Ag$_{2}$AuSbSe$_{4}$ (No. 82) by r²SCAN+rVV10 -> V$_{zz}$ at the Sb nucleus 1.17 ×10²¹ V/m², electric field gradient asymmetry η at the antimony nucleus 0.00, magnitude of e²qQ/h at the Sb site 15.3 MHz, highest zero-field quadrupole resonance frequency of the Sb nuclei 4.60 MHz, V$_{zz}$ at the Se nucleus 36.7 ×10²¹ V/m², electric field gradient asymmetry η at the selenium nucleus 0.23
intermetallic TiW$_{2}$ (No. 139) by DFT-r2SCAN -> V$_{zz}$ at the Ti nucleus -0.60 ×10²¹ V/m², electric field gradient asymmetry η at the titanium nucleus 0.00, magnitude of e²qQ/h at the Ti site 3.58 MHz, highest zero-field quadrupole resonance frequency of the Ti nuclei 0.767 MHz, V$_{zz}$ at the W nucleus 2.52 ×10²¹ V/m², electric field gradient asymmetry η at the tungsten nucleus 0.00
Ti4GeC2Bi (P-6m2) by DFT-r2SCAN -> V$_{zz}$ at the Bi nucleus -58.9 ×10²¹ V/m², electric field gradient asymmetry η at the bismuth nucleus 0.00, magnitude of e²qQ/h at the Bi site 601 MHz, highest zero-field quadrupole resonance frequency of the Bi nuclei 100 MHz
Rb$_{2}$Cu$_{3}$F$_{8}$ (rubidium copper fluoride) (No. 12) by r²SCAN+U -> V$_{zz}$ at the Rb nucleus -7.38 ×10²¹ V/m², electric field gradient asymmetry η at the rubidium nucleus 0.65, magnitude of e²qQ/h at the Rb site 23.8 MHz, highest zero-field quadrupole resonance frequency of the Rb nuclei 12.7 MHz
Ag$_{3}$BiCd$_{2}$O$_{6}$ (silver bismuth cadmium oxide) (No. 12) by DFT-r2SCAN -> V$_{zz}$ at the Bi nucleus 9.24 ×10²¹ V/m², electric field gradient asymmetry η at the bismuth nucleus 0.01, magnitude of e²qQ/h at the Bi site 94.3 MHz, highest zero-field quadrupole resonance frequency of the Bi nuclei 15.7 MHz, V$_{zz}$ at the Cd nucleus 6.80 ×10²¹ V/m², electric field gradient asymmetry η at the cadmium nucleus 0.00
Mg2InAl (R-3m) by DFT-r2SCAN -> V$_{zz}$ at the Mg nucleus -0.19 ×10²¹ V/m², electric field gradient asymmetry η at the magnesium nucleus 0.00, magnitude of e²qQ/h at the Mg site 0.924 MHz, highest zero-field quadrupole resonance frequency of the Mg nuclei 0.277 MHz, V$_{zz}$ at the In nucleus -11.4 ×10²¹ V/m², electric field gradient asymmetry η at the indium nucleus 0.00
Cs$_{2}$MgZn$_{3}$F$_{12}$ (cesium magnesium zinc fluoride) (No. 166) by DFT-r2SCAN -> V$_{zz}$ at the Cs nucleus 0.15 ×10²¹ V/m², electric field gradient asymmetry η at the cesium nucleus 0.00, magnitude of e²qQ/h at the Cs site 0.012 MHz, highest zero-field quadrupole resonance frequency of the Cs nuclei 0.003 MHz, V$_{zz}$ at the Mg nucleus 0.34 ×10²¹ V/m², electric field gradient asymmetry η at the magnesium nucleus 0.00
intermetallic Co$_{5}$PdPt$_{2}$ (No. 139) by DFT-r2SCAN -> V$_{zz}$ at the Pd nucleus 4.00 ×10²¹ V/m², electric field gradient asymmetry η at the palladium nucleus 0.00, magnitude of e²qQ/h at the Pd site 63.8 MHz, highest zero-field quadrupole resonance frequency of the Pd nuclei 19.1 MHz
CsHgBr$_{2}$ (cesium mercury bromide) (No. 121) by r²SCAN+rVV10 -> V$_{zz}$ at the Cs nucleus 4.28 ×10²¹ V/m², electric field gradient asymmetry η at the cesium nucleus 0.00, magnitude of e²qQ/h at the Cs site 0.355 MHz, highest zero-field quadrupole resonance frequency of the Cs nuclei 0.076 MHz, V$_{zz}$ at the Br nucleus 27.4 ×10²¹ V/m², electric field gradient asymmetry η at the bromine nucleus 0.03
Ta$_{2}$PtSe$_{6}$ (tantalum platinum selenide) (No. 12) by r²SCAN+rVV10 -> V$_{zz}$ at the Ta nucleus 11.8 ×10²¹ V/m², electric field gradient asymmetry η at the tantalum nucleus 0.47, magnitude of e²qQ/h at the Ta site 907 MHz, highest zero-field quadrupole resonance frequency of the Ta nuclei 190 MHz
C15 ZrFe$_{2}$ (No. 227) by DFT-r2SCAN -> V$_{zz}$ at the Zr nucleus 0.00 ×10²¹ V/m², V$_{zz}$ at the Fe nucleus -5.16 ×10²¹ V/m², electric field gradient asymmetry η at the iron nucleus 0.00
intermetallic Zr$_{3}$RhIrIn$_{3}$ (No. 174) by DFT-r2SCAN -> V$_{zz}$ at the In nucleus -10.2 ×10²¹ V/m², electric field gradient asymmetry η at the indium nucleus 0.55, magnitude of e²qQ/h at the In site 190 MHz, highest zero-field quadrupole resonance frequency of the In nuclei 30.8 MHz
Zr$_{4}$Co$_{3}$Ge (zirconium cobalt germanide) (No. 6) by DFT-r2SCAN -> V$_{zz}$ at the Ge nucleus 6.09 ×10²¹ V/m², electric field gradient asymmetry η at the germanium nucleus 0.58, magnitude of e²qQ/h at the Ge site 28.8 MHz, highest zero-field quadrupole resonance frequency of the Ge nuclei 4.68 MHz
intermetallic Ta$_{2}$VRh$_{9}$ (No. 123) by DFT-r2SCAN -> V$_{zz}$ at the Ta nucleus -0.51 ×10²¹ V/m², electric field gradient asymmetry η at the tantalum nucleus 0.00, magnitude of e²qQ/h at the Ta site 39.2 MHz, highest zero-field quadrupole resonance frequency of the Ta nuclei 8.40 MHz, V$_{zz}$ at the V nucleus 0.18 ×10²¹ V/m², electric field gradient asymmetry η at the vanadium nucleus 0.00
ZrNiAl-type YbPdSn by DFT-r2SCAN -> V$_{zz}$ at the Sn nucleus -10.6 ×10²¹ V/m², electric field gradient asymmetry η at the tin nucleus 0.11
RbNiPaSe3 (Cmcm) by r²SCAN+rVV10 -> V$_{zz}$ at the Rb nucleus -2.51 ×10²¹ V/m², electric field gradient asymmetry η at the rubidium nucleus 0.68, magnitude of e²qQ/h at the Rb site 8.12 MHz, highest zero-field quadrupole resonance frequency of the Rb nuclei 4.36 MHz, V$_{zz}$ at the Ni nucleus 2.69 ×10²¹ V/m², electric field gradient asymmetry η at the nickel nucleus 0.15